DFT results

compound, symmetry, case, functional, remark, result
oxidation of the Si-Si linkage in Si(SiH₃)F₂-SiH₃ (a molecular model of silicon) in aqueous media with H₂SO₅ as the oxidant, -, "3 extra waters included explicitly, relative to the preassociated etchant at 1 M, multistep oxidation path", PBE0-D3(BJ)/SMD//B3LYP-D4, "this method missed its lab check; in ωB97M-V/SMD it lies below a neighboring minimum, so is no barrier from that side", "Gibbs energy of activation for TS1 measured from the separated reactants (Si-O formation and H transfer, 25 °C) 57.0 kJ mol⁻¹"
amorphous Al₂O₃ with 7.2 OH groups/nm², -, "Ga atom (bonded to 3 C, and to O of the surface) of intact adsorbed GaMe3, at a coverage of 0.90/nm²", r2SCAN ΔSCF on r2SCAN+rVV10 geometries, "its lab check passed, but had no case like this; one small patch, and a learned potential made the glass; the surface is metastable, as it has a lower form; its calibration, in a metal, may not carry over; a bond of the surface opens", "Ga 2p3/2 BE (vs. E_vac of the adsorbate-free surface, one-point calibration to experiment) 1120.95 eV"
"breaking of the In-O bond in a cluster model of In₂O₃, InF₂(H₂O)-OIn(OH)₂(H₂O), on reaction with HF in the aqueous phase", -, "3 additional explicit waters, etchant concentration 1 mol/L, via initial coordination of the entering group to the metal", ωB97M-V/SMD//B3LYP-D4, "this method missed its lab check; the metal has fewer neighbors than in many solids, so may react far more easily than its film; the metal may hold too few waters; ωB97M-V's barriers on metals are below measured ones; forms with a further bridge, which can be much lower, were left out", gas-phase electronic energy component of the Gibbs free energy of activation at 25 °C 53.8 kJ mol⁻¹; continuum solvation contribution to the Gibbs energy of activation at 25 °C -4.6 kJ mol⁻¹; ΔZPE‡ at 25 °C -2.0 kJ mol⁻¹; thermal contribution to the activation enthalpy (excluding zero-point energy) at 25 °C -3.5 kJ mol⁻¹; entropic contribution (−TΔS‡) to the Gibbs free energy of activation at 25 °C 7.4 kJ mol⁻¹
the Σ51 (551)[1-10] symmetric tilt grain boundary in fcc Ag, -, -, PBEsol + Landauer transport, the same calculation in r2SCAN missed its lab check, AR 0.138 fΩ m²; R̄ 11.1 %; G/A (Landauer) 0.7998 ×10¹⁵ S/m²
Ni adlayer on the mixed Al/Ni-terminated NiAl(110) surface, -, periodic surface cell of 0.94 square nanometres, r2SCAN+rVV10//rev-vdW-DF2, not checked against measurements; lies above a mixture of thinner and denser layers in rev-vdW-DF2; may include the slab's own magnetism, "mean formation energy per adsorbate at 4.3 per nm², against Ni(s) 0.82 eV; mean formation energy per adsorbate at 8.5 per nm², against Ni(s) 0.56 eV; mean formation energy per adsorbate at 12.8 per nm², against Ni(s) 0.44 eV"
single gas-phase pair of neutral Si and W atoms, -, "lowest-energy state found, classical scattering from the repulsive branch, W incident on Si at rest, as a function of laboratory energy", scalar-relativistic r2SCAN, not checked against measurements, nuclear stopping cross section per target atom at a projectile energy of 755 eV 682 eV Å²; nuclear stopping cross section per target atom at a projectile energy of 2264 eV 1260 eV Å²; nuclear stopping cross section per target atom at a projectile energy of 7546 eV 2170 eV Å²; nuclear stopping cross section per target atom at a projectile energy of 22638 eV 3310 eV Å²
HfO2, Pca21, "vacancy of Hf, in its lowest form at each charge", HSE06, not checked against measurements, "lowest principal value of the defect elastic dipole, q = -2, Fermi energy at the valence-band maximum (expansion positive) -1.9 eV; P2 (principal elastic dipole components ordered P1 ≤ P2 ≤ P3, positive = expansive), q = -2, EF = E_VBM 9.0 eV; P1 in the -2 charge state for EF = Ev (elastic dipole principal values ordered P1 ≥ P2 ≥ P3, positive for dilatation of the crystal) 18.5 eV"
single H atom inserted into amorphous TaN, -, "before zero-point correction, for one supercell, atom in its lowest-energy position 1.88 Å, 2.06 Å and 2.22 Å from three nearby Ta atoms", PBEsol on rescaled r2SCAN geometries, not checked against measurements; a learned potential made the glass, energy of solution per solute atom at the most favorable site with respect to gas-phase H₂ -0.58 eV
O-vacancy defect near the interface of an amorphous Al₂O₃ film on amorphous InGaZnO₄, -, "d = 5.1 Å from interface 2 into a-Al₂O₃, local coordination 3 × Al", HSE06, one site in one model; includes a wider rearrangement of the stack; not converged with the cell's size; a lower structure may be missing; this method missed its lab check, U_eff (q = +1) -1.78 eV
charge-compensated La/Ge co-doped polar orthorhombic ZrO₂ (Pca2_1) with La on 6.25% and Ge on 3.12% of cation sites and vacancies on 1.56% of O sites, -, "no applied stress, one SQS realization with cell contents Zr₂₉La₂GeO₆₃", r2SCAN+rVV10, -, "average low-frequency dielectric constant at constant strain 28.4; static dielectric constant along the long a axis at fixed strain 23.8; static dielectric tensor component ε22 at constant strain 28.6; κ along the polar axis c (static, fixed strain) 32.8"
reaction CCHC(C)CHO* + O* → CCHC(C)CO* + OH* on the Ru(101̄1) surface, -, -, rev-vdW-DF2, this method missed its lab check, E_act vs. separately adsorbed reactants 1.58 eV
bare Mo(110) surface, -, "F atom (bonded to Mo; one of 2 alike) of intact adsorbed MoF6, at a coverage of 0.89/nm²", RPBE ΔSCF on r2SCAN+rVV10 geometries, "not checked against measurements; at best metastable, as a reacted form is lower; a charge-transfer final state, so the main line may lie higher", F 1s binding energy plus the adsorbate-free surface's work function minus the 1s binding energy of F bonded to Mo in gaseous MoF₆ -4.45 eV
amorphous In-Ga-Zn oxide (In:Ga:Zn = 10:1:1), -, "O atom (bonded to 3 In and 1 Zn; 3.37 Å from the defect) at interstitial H (charge -1; as a hydroxyl; nearest metals In at 2.4 Å, In at 2.5 Å, In at 2.6 Å, In at 2.7 Å and In at 2.9 Å)", LAK on r2SCAN geometries, "such values missed their lab check; a learned potential made the glass; the structure isn't a minimum in HSE06; it may ionize in a larger cell; metals trap two of the electrons, and in HSE06 such forms are almost never as stable as charge +1; includes a lasting rearrangement of the glass", ¹⁷O quadrupole coupling C_Q (eQV_zz/h) -1.57 MHz
isolated Zn atom on a suspended pristine 1H-WSe₂ monolayer, -, TS for passing through the sheet, r2SCAN+rVV10, -, "out-of-plane distance from the centre plane of the sheet 1.52 Å; Zn Bader charge 0.46 e; Hirshfeld atomic spin moment, Zn 0.02 μB; net magnetic moment (spin) 0 μB; nearest-neighbour Zn–Se distance 2.23 Å; nearest-neighbour Zn–W distance 2.58 Å"
bare W(110), -, "bis(cyclopentadienyl)dimethylhafnium adsorbed, 1.13 nm² cell", optB88-vdW//r2SCAN+rVV10, not checked against measurements; the adsorbed molecule has a nearly broken bond, "adsorption energy for molecular (undissociated) adsorption, negative if favourable -3.35 eV"
Lu₅Au₂Te₂, "Cmce, #64", "r2SCAN-relaxed structure, b < c < a", r²SCAN, "without dispersion, so weakly bound layers or chains may lie too far apart", "ρλ along the a axis at constant λ 82.5 ×10⁻¹⁶ Ω m²; ρ₀λ product along b (constant mean free path approximation) 32.0 ×10⁻¹⁶ Ω m²; ρ₀λ product along c (constant mean free path approximation) 24.8 ×10⁻¹⁶ Ω m²; ρλ (constant λ, from direction-averaged σ) 35.8 ×10⁻¹⁶ Ω m²"
amorphous InGaZnO4 (cooled at 3 K/ps), -, "interstitial H (charge 0; as H on metal; nearest metals Zn at 1.8 Å, Ga at 2.1 Å, Ga at 2.4 Å, Ga at 2.6 Å and Ga at 3.3 Å)", LAK on r2SCAN geometries, not checked against measurements; a learned potential made the glass; the structure isn't a minimum in HSE06; this form is never the stable one in HSE06, "rms EPR linewidth ΔB_rms (whole pattern, In, Ga and H hyperfine structure) 17.9 mT; root-mean-square width of the entire electron spin resonance spectrum arising from indium, gallium and hydrogen hyperfine interactions (neglecting the nucleus that broadens it most) 4.9 mT; spin PR (fraction of the ~170-atom supercell) 0.037"
gaseous IrMeCl, -, name: chloro(methyl)iridium, PBE0-D3(BJ)//ωB97X-D3(BJ), not checked against measurements; a ground state's spin is unsure, adiabatic ionization energy 8.53 eV; VEA 1.63 eV; vertical detachment energy (VDE) of the structurally rearranged anion 2.62 eV
amorphous In-Ga-Zn oxide (In:Ga:Zn = 2:2:1), -, "O atom (bonded to 3 Ga; 3.85 Å from the defect) at interstitial H (charge -1; as a hydroxyl; nearest metals Ga at 2.3 Å, In at 2.5 Å, In at 2.7 Å, In at 2.9 Å and Zn at 3.2 Å)", r²SCAN, "not checked against measurements; a learned potential made the glass; metals trap two of the electrons, and in HSE06 such forms are almost never as stable as charge +1; without the cell's charged background, about 0.2 eV higher per unit of positive charge; with the core hole its sign may differ", initial-state contribution to the O 1s binding energy shift from the average over O atoms in the defect-free film 0.75 eV; initial-state O 1s core-level shift (CLS) from the same atom's binding energy in the pristine structure -0.02 eV
"GaEt3 adsorbed on bare CoSi2(111), ending in a Si-Co-Si trilayer", -, associative (non-dissociative) adsorption at 0.91 nm⁻², vdW-DF2, "not checked against measurements; at best metastable, as a reacted form is lower in r2SCAN+rVV10", ΔE_ads (negative means binding) -0.68 eV
reaction Al(CH3CH(CH2)CH3)3* → Al(CH3CH(CH2)CH3)2* + CH3CH(CH2)CH3* on Al-terminated θ-CuAl2(001) precovered with 1.6 CH3CH(CH2)CH3 per nm², -, periodic surface cell of 1.83 square nanometres, harmonic transition-state theory on rev-vdW-DF2, "this method missed its lab check on clean surfaces' barriers; the layer rearranges into a lower form than its reference; an adsorbed state may be short-lived; it may split as it lands; counts from the reactant's rearranged layer; the top may be too high, as its layer is in a higher form than the reactant's; no saddle, as the path falls straight to the products; may be too fast, as any rise to the separated fragments isn't counted", log10(kf/s⁻¹) at 200 °C 9.9; log10(kf/s⁻¹) at 300 °C 10.3; log10(kf/s⁻¹) at 400 °C 10.6
three-step thermal ALD of PtSi (PtCl₂(CO)₂/SiHCl₃/H₂) on the Si termination of PtSi(011) (axis convention b < a < c), -, "doses: 10 Pa for 2 s then 100 Pa for 10 s then 100 Pa for 10 s, with 5 s purges", a mean-field microkinetic model on optB88-vdW//rev-vdW-DF2 (worse than guessing on published processes), "this model missed its lab check; growth from the precursor alone may be false; the model has no sink for the precursor's carbon, so any that stays limits growth; some by-products' volatility is assumed; saturation is unsure, as dense layers rebuild the surface; self-limited growth, off the film's composition", net growth per cycle of platinum at a deposition temperature of 300 °C 0.82 atoms/nm²; net growth per cycle of silicon at a deposition temperature of 300 °C 0.42 atoms/nm²; net growth per cycle of platinum at a deposition temperature of 400 °C 2.5 atoms/nm²; net growth per cycle of silicon at a deposition temperature of 400 °C 1.3 atoms/nm²
the reaction N2H4* → 2 NH2* on Rh(111) precovered with 7.9 NH per nm², -, 1.01 nm² cell, rev-vdW-DF2, "not checked against measurements; the layer rearranges into a higher form than its reference, and a lower one may exist", ΔE_rxn (species adsorbed separately) -0.29 eV
bare Ir(111), -, "ordered monolayer of the phosphonic acid C8H19O3P (R-PO(OH)2 → RPO3H* + ½ H2, R = octyl), 5.24 molecules per nm², 1 per cell", BEEF-vdW on rev-vdW-DF2 geometries, this kind of calculation missed its lab check; such changes were mostly too negative, ΔΦ -2.56 eV
HfSiTe, "P4/nmm, #129", r²SCAN geometry, r2SCAN with spin–orbit coupling + Boltzmann transport with a constant mean free path, "not checked against measurements; without dispersion, so weakly bound layers or chains may lie too far apart", "[ρ(B) − ρ(0)]/ρ(0) (orbital, B ⊥ J, mean of three axes, Bλ = 100 T nm) 3.1 %; [ρ(B) − ρ(0)]/ρ(0) (orbital, B ⊥ J, mean of three axes, Bλ = 1000 T nm) 89 %; longitudinal orbital magnetoresistance Δρ/ρ at Bℓ = 100 T nm, averaged over three axes 2.6 %; longitudinal orbital magnetoresistance Δρ/ρ at Bℓ = 1000 T nm, averaged over three axes 58 %"
non-crystalline In–Ga–Zn oxide with [In]:[Ga]:[Zn] = 3:1:1, -, "O atom (bonded to 4 In; 3.45 Å from the defect) at an O vacancy (charge 0; the missing O was bonded to 3 In and 1 Ga; nearest metals In at 2.1 Å, In at 2.1 Å, Ga at 2.2 Å, In at 2.4 Å and In at 2.6 Å)", LAK on r2SCAN geometries, such values missed their lab check; a learned potential made the glass; it may ionize in a larger cell, ¹⁷O quadrupole coupling C_Q (eQV_zz/h) -2.53 MHz
pristine Pt(111), -, "one impact of a neutral 6.8 eV Xe atom, incidence angle 30° from the surface normal, impact parameters 1.38 and 1.69 Å to two top-layer Pt atoms, slab at 0 K, depth measured from the topmost host atom, positive inward", r2SCAN molecular dynamics, "one trajectory, not a mean", instantaneous penetration depth of the projectile at 118.7 fs -1.62 Å; instantaneous penetration depth of the projectile at 154.7 fs -1.82 Å; instantaneous penetration depth of the projectile at 190.7 fs -2.25 Å; instantaneous penetration depth of the projectile at 226.7 fs -2.73 Å; instantaneous penetration depth of the projectile at 298.7 fs -3.70 Å; instantaneous penetration depth of the projectile at 334.7 fs -4.17 Å
"the aqueous cleavage of the Zn-O bond of Zn(OH)(H2O)2-OGa(OH)2(H2O) (a cluster model of an oxide of In, Ga, Zn or Sn, such as IGZO or ITO) by HCl", -, "3 further explicit waters, etchant at 1 mol/L, its parts already together, a path on which the metal first binds the new group", PBE0-D3(BJ)/SMD//B3LYP-D4, "this method missed its lab check; the metal has fewer neighbors than in many solids, so may react far more easily than its film; the metal may hold too few waters; ωB97M-V's barriers on metals are below measured ones; forms with a further bridge, which can be much lower, were left out", "ΔG‡(25 °C, largest rise from reactants or any earlier minimum) 31.8 kJ mol⁻¹; log10(k_Eyring/s⁻¹) per bond at 25 °C with 1 mol/L pre-associated etchant 7.2"
In₂O₃ in the amorphous phase, -, "O atom (bonded to 4 In; 3.17 Å from the defect) at interstitial H (charge +1; as a hydroxyl; nearest metals In at 2.6 Å, In at 2.8 Å, In at 2.9 Å, In at 3.2 Å and In at 3.3 Å)", HSE06 on r2SCAN geometries, such values missed their lab check; a learned potential made the glass, ¹⁷O quadrupole coupling C_Q (eQV_zz/h) 2.67 MHz
diamond cubic Si, -, "(As_Si + Zn_Si) complex, +1 charge state, spin-1, near-C_3v symmetry", PBEsol on HSE06 geometries, the ground state is unsure; probably depends on the cell's size, N↑ − N↓ summed over all As atoms 0.01 electrons; N↑ − N↓ summed over all Si atoms 1.84 electrons; N↑ − N↓ summed over all Zn atoms 0.15 electrons
a single Mo adatom on Cu(100) with Ge in a quarter of its top layer, -, -, r2SCAN+rVV10, "this method missed its lab check on metal adatoms; the added element's arrangement is assumed; one such structure, met by chance", adsorption energy relative to the gas-phase atom after incorporation into or restructuring of the surface -4.064 eV
amorphous In-Ga-Zn oxide (In:Ga:Zn = 1:1:2), -, "In atom (with a share of the trapped electrons; neighbours O at 2.07, 2.10 and 2.30 Å; nearest metal In at 2.78 Å; 3.05 Å from the defect) at an O vacancy holding one H (charge -1; as H on metal; the missing O was bonded to 3 In and 1 Zn; nearest metals Zn at 1.9 Å, In at 2.2 Å, In at 2.6 Å, In at 3.1 Å and Zn at 3.7 Å)", r²SCAN, "a learned potential made the glass; metals trap two of the electrons, and in HSE06 such forms are almost never as stable as charge +1; includes a lasting rearrangement of the glass", excess s-electron population in the atomic sphere over that of the same atom in the absence of the defect 0.20